DFT results

gas-phase reaction AlMe2(NHiPr) → AlMe2(NH2) + propene by ωB97M(2)//PBE0-D3(BJ) (remark: not checked against measurements) → one-step enthalpy of the transition state relative to the reactants at 298 K 306.2 kJ/mol
the gas-phase reaction SiBr4 + HF → SiFBr3 + HBr by CCSD(T)//PBE0-D3(BJ) (remark: not checked against measurements; the barrier from the reactants' complex may be much higher) → ΔH‡ (298 K), one step, relative to separated reactants 134.5 kJ/mol
gas-phase silylation reaction NbCl5 + SiH2Cl2 → Nb(SiHCl2)Cl4 + HCl by r2SCAN-D4//ωB97X-D3(BJ) (remark: not checked against measurements) → ΔH‡(298 K) relative to separated reactants on the singlet surface 116.6 kJ/mol
gas-phase reaction CH3CH2SH + SiH(NH2)3 → H2 + Si(NH2)3(SCH2CH3), second reactant: a molecular model of a hydride on nitride; surface modeled: silicon nitride by CCSD(T)//ωB97X-D3(BJ) (remark: not checked against measurements) → ΔH‡(298 K) relative to separated reactants on the singlet surface 157.7 kJ/mol
gas-phase reaction Ru(EtCp)2 + Si(OH)(NH2)3 → Ru(OSi(NH2)3)(EtCp) + EtCpH, second reactant: a molecular model of a silanol on nitride; surface modeled: silicon nitride; EtCpH: 1-ethylcyclopentadiene by r2SCAN-D4//ωB97X-D3(BJ) (remark: not checked against measurements; the saddle lies below the separated products; another of the model's groups binds in the highest saddle, which may lie too low; part of the path wasn't followed, so the barrier may be higher) → ΔH‡(298 K) relative to separated reactants on the singlet surface 141.4 kJ/mol
the gas-phase reaction PdCp(allyl) + H2O → Pd(allyl)(OH) + CpH by r2SCAN-D4//PBE0-D3(BJ) (remark: not checked against measurements; the saddle lies below the separated products; the barrier from the reactants' complex may be much higher) → ΔH‡ (298 K), one step, relative to separated reactants 45.1 kJ/mol
the gas-phase reaction NiCl2 + H2 → NiHCl + HCl by r2SCAN-D4//ωB97M-V (remark: not checked against measurements; the saddle lies below the separated products; oxidative addition wasn't searched) → ΔH‡ (298 K), one step, relative to separated reactants 104.1 kJ/mol
gas-phase reaction Hf(N(CH3)2)3Cp + Si(OH)(NH2)3 → Hf(OSi(NH2)3)(N(CH3)2)3 + CpH, second reactant: a molecular model of a silanol on nitride; surface modeled: silicon nitride by ωB97M-V//ωB97X-D3(BJ) (remark: not checked against measurements; another of the model's groups binds in the highest saddle, which may lie too low) → ΔH‡(298 K) relative to separated reactants on the singlet surface 18.4 kJ/mol
gas-phase reaction Si(tBu)Cl3 → SiHCl3 + Me2C=CH2 by ωB97M(2)//PBE0-D3(BJ) (remark: not checked against measurements) → one-step enthalpy of the transition state relative to the reactants at 298 K 346.9 kJ/mol
gas-phase silylation reaction SiH(CH3)3 + Si2H6 → CH3SiH(CH3)SiH3 + SiH3CH3 by r2SCAN-D4//ωB97X-D3(BJ) (remark: not checked against measurements) → ΔH‡(298 K) relative to separated reactants on the singlet surface 328.1 kJ/mol
gas-phase reaction Ta(NtBu)(NMe2)3 + H2O → Ta(NtBu)(NMe2)2(OH) + HNMe2 by r2SCAN-D4//PBE0-D3(BJ) (remark: not checked against measurements; the reactants first form a complex; the barrier from the reactants' complex may be much higher) → ΔH‡ (298 K), one step, relative to separated reactants -18.5 kJ/mol
gas-phase reaction SnH3(OMe) → SnH4 + HCHO by PBE0-D3(BJ) (remark: not checked against measurements) → one-step enthalpy of the transition state relative to the reactants at 298 K 217.8 kJ/mol, S_TS − S_reactants at 298 K and 1 bar, single step -8 J/(mol K)